First-principles data

Crystal & Symmetry & Theory & Result \\
\hline
Ca3MgAg4 & P4/mmm & r2SCAN & Mg-site V$_{zz}$ 0.41 ×10²¹ V/m²; η$_{Q}$(Mg) 0.00; Mg quadrupolar coupling constant C$_{Q}$ (absolute value) 1.99 MHz; highest NQR transition frequency for Mg 0.598 MHz; Ag-site V$_{zz}$ 4.23 ×10²¹ V/m²; η$_{Q}$(Ag) 0.71 \\
Sn$_{2}$IrEu & Cmcm & r2SCAN & Eu-site V$_{zz}$ -13.7 ×10²¹ V/m²; η$_{Q}$(Eu) 0.76; Eu quadrupolar coupling constant C$_{Q}$ (absolute value) 298 MHz; highest NQR transition frequency for Eu 82.1 MHz; Sn-site V$_{zz}$ 15.5 ×10²¹ V/m²; η$_{Q}$(Sn) 0.29 \\
CH$_{4}$NaO$_{7}$P$_{2}$Sm & P2$_{1}$/c & r2SCAN+rVV10 & Na-site V$_{zz}$ 0.87 ×10²¹ V/m²; η$_{Q}$(Na) 0.85; Na quadrupolar coupling constant C$_{Q}$ (absolute value) 2.19 MHz; highest NQR transition frequency for Na 1.22 MHz; C-site V$_{zz}$ 0.19 ×10²¹ V/m²; η$_{Q}$(C) 0.49 \\
MnLiK$_{2}$P$_{2}$ & Ibam & r2SCAN & P-site V$_{zz}$ 1.80 ×10²¹ V/m²; η$_{Q}$(P) 0.82 \\